Calculated properties

formula  space group  case  functional  remark  result
AlAs4B3  R3m, No. 160  -  GGA-PBEsol  without LO-TO splitting  highest-frequency Γ mode without LO–TO splitting 674 cm^-1
Os2O5  C2/m  -  PET-OMat-S (machine-learned potential)  -  Hill-averaged shear modulus GH 47.42 GPa; Hill-averaged Young's modulus 124.3 GPa; Poisson's ratio from the Hill-averaged bulk and shear moduli 0.311; longitudinal acoustic velocity (polycrystalline average) 4.600 km s⁻¹; transverse elastic wave velocity in the polycrystal 2.409 km s⁻¹; Debye temperature from elastic constants 338.1 K
AuMg2N  R3m, No. 160  -  GGA-PBEsol  -  K0 97 GPa
ScZn2  P6/mmm  -1% biaxial strain in the (0001) plane  PET-OMat-S (machine-learned potential)  -  volume per atom 17.4 Å³ per atom
As2F2O6Zr  P-3m1, No. 164  -  rVV10  -  volume per atom 15.0 Å³ per atom
Al3Pt4Ti  I4/mmm, No. 139  keeping the TiRu4Al3 lattice  GGA-PBEsol  -  calculated electronic band gap 0.00 eV
CaPtZn2  P4/mmm, No. 123  -  r²SCAN  -  volume per atom 17.9 Å³ per atom
GeMg2O8Sn2  C2, No. 5  -  r²SCAN  -  E_form -2.13 eV/atom